Simulation summary

MgGa2Te4 in I-42m by MACE-MPA-0 (machine-learned potential) -> formation energy -0.50 eV/atom
Ta<sub>2</sub>Pd in P4/nmm by PET-MAD-S 1.6 (machine-learned potential) -> formation energy -0.23 eV/atom
ordered Ta<sub>2.5</sub>Nb<sub>1.5</sub>N<sub>3</sub> in C2/m by DFT (r2SCAN) -> formation energy -1.08 eV/atom
Fe<sub>5</sub>Al<sub>6</sub> in Immm by MACE-MPA-0 (machine-learned potential) -> formation energy -0.29 eV/atom
Ag<sub>4</sub>Au<sub>4</sub>Sn in Imm2 by DFT (r2SCAN) -> formation energy -0.04 eV/atom
V<sub>3</sub>Pd<sub>6</sub>Cu<sub>2</sub>Ag in Cmmm by PET-MAD-S 1.6 (machine-learned potential) -> formation energy -0.20 eV/atom
Zn<sub>6</sub>Te<sub>5</sub>S in P31m by PET-OMAD-S (machine-learned potential) -> formation energy -0.45 eV/atom
KTl2TaSe4 in I-42m by DFT (r2SCAN) -> formation energy -0.92 eV/atom
Ba<sub>2</sub>TeH<sub>2</sub> in I4/mmm by DFT (LDA) (remark: doubtful: it includes the strain energy of another functional's geometry) -> formation energy -1.09 eV/atom
ThZr2O6 in C2/m by DFT (r2SCAN) -> formation energy -3.83 eV/atom
IrRhSn in Pnma by PET-MAD-S 1.6 (machine-learned potential) -> formation energy -0.18 eV/atom
Zr2VS4Te2 in Cm by HSE06+D3(BJ) (remark: doubtful: it includes the strain energy of another functional's geometry) -> formation energy -1.31 eV/atom
MgMnZn<sub>4</sub>Se<sub>6</sub> in P-6 by SevenNet-0 (machine-learned potential) -> formation energy -0.65 eV/atom
Hf<sub>2</sub>Nb<sub>2</sub>CN<sub>2</sub> in Imm2 by r2SCAN+SOC (remark: doubtful: it includes the strain energy of another functional's geometry) -> formation energy -1.19 eV/atom
BaSr<sub>2</sub>IrO<sub>6</sub> in C2/m by DFT (r2SCAN) -> formation energy -2.21 eV/atom
CaGa<sub>2</sub>SiN<sub>4</sub> in I-42m by r2SCAN+rVV10 -> formation energy -1.00 eV/atom
HfMoN<sub>2</sub> in Pnma by DFT-PBEsol -> formation energy -1.27 eV/atom
Tl<sub>3</sub>Ga<sub>3</sub>Se<sub>4</sub>Te<sub>2</sub> in Cm by rVV10 -> formation energy -0.27 eV/atom
Fe<sub>2</sub>CoPt<sub>3</sub> in P2/m by DFT (r2SCAN) -> formation energy -0.29 eV/atom
Rh3Ga2S2 in R-3m by DFT-PBEsol -> formation energy -0.53 eV/atom
BaSbAsO<sub>6</sub> in P312 by DFT (r2SCAN) -> formation energy -1.98 eV/atom
HfZr<sub>2</sub>PtAu<sub>2</sub>Al<sub>3</sub> in Amm2 by vdW-DF-C09 (remark: doubtful: it includes the strain energy of another functional's geometry) -> formation energy -0.79 eV/atom
Sn3Ge2SiC2 in Pm by DFT-PBEsol -> formation energy 0.64 eV/atom
Pd<sub>3</sub>NiSi<sub>2</sub>Ge<sub>2</sub> in Pm by DFT-PBEsol -> formation energy -0.52 eV/atom
PtTe in P42/mmc by PET-OMAD-S (machine-learned potential) -> formation energy -0.13 eV/atom
Na<sub>2</sub>TiTeO<sub>6</sub> in R-3 by DFT (r2SCAN) -> formation energy -2.11 eV/atom
Fe3Pd3PtNi2 in Cm by DFT (r2SCAN) -> formation energy -0.14 eV/atom
Tl<sub>4</sub>Cr<sub>2</sub>F<sub>2</sub>ICl<sub>5</sub> in C2/m by DFT-PBEsol -> formation energy -1.16 eV/atom
HfTaNb<sub>4</sub>B<sub>8</sub> in C2/m by OFR2 -> formation energy -0.85 eV/atom
ZnSi2O5 in Cmcm by DFT-PBEsol -> formation energy -2.27 eV/atom
Pb8Mg2Te5SSe4 in Amm2 by hybrid DFT (HSE06) -> formation energy -0.59 eV/atom
orthorhombic-II hafnia by DFT (LDA) (remark: doubtful: it includes the strain energy of another functional's geometry) -> formation energy -4.00 eV/atom [observed: HfO2 (phase not stated): formation enthalpy = -271.5 kcal/mol, or -3.924 eV/atom (298 K)]